First-principles data

Formula	Space group	Case	Method	Calculated absorption onset offset E_onset − E_g [eV]	Optical constant n at 589 nm	Birefringence at 589 nm
LuAlF6	R-3	gap: HSE06, wavelength: 589, thickness: 500	an independent-particle absorption spectrum (r2SCAN, shifted to HSE06's gap)	0.12	1.40	0.000